| crystal | symmetry | system | method | remark | result |
|---|---|---|---|---|---|
| HZO | Cmmm, orthorhombic | Na interstitial | r2SCAN with HSE06 band edges | the carriers may be the host's own; a lower state may be missing; a further charge may be stable | most positive thermodynamically stable charge state 1 e; lowest stable charge state 0.00 e |
| anatase titanium dioxide | - | P replacing Ti | r2SCAN with HSE06 band edges | this method missed its lab check | most positive thermodynamically stable charge state 1 e; lowest stable charge state 0.00 e |
| Ta3N5 | Cmcm | Cu on Ta's site, on the 8f site with 6 N neighbours at a mean 2.09 Å | r2SCAN with HSE06 band edges | this method missed its lab check | most positive thermodynamically stable charge state 2 e |
| β-gallium oxide | - | Pd interstitial | HSE06 hybrid DFT | a further charge may be stable; a lower state may be missing; this method missed its lab check | most positive thermodynamically stable charge state 4 e; lowest stable charge state 0.00 e |
| hexagonal boron nitride | - | Co replacing B | HSE06 hybrid DFT | this method missed its lab check | most positive thermodynamically stable charge state 1 e |
| α-Al2O3 | R-3c | La on Al's site | DD-RSH-CAM | - | most positive thermodynamically stable charge state 4 e; lowest stable charge state 0.00 e |
| YAG (YAG) | - | As replacing Al, on the 16a site with 6 O neighbours at a mean 1.92 Å | DD-RSH-CAM | a further charge may be stable | most positive thermodynamically stable charge state 2 e; lowest stable charge state 0.00 e |
| low quartz (silica) | - | Ce replacing Si | DD-RSH-CAM | a further charge may be stable; the carriers may be the host's own; a charge may not be stable; not checked against measurements | most positive thermodynamically stable charge state 2 e |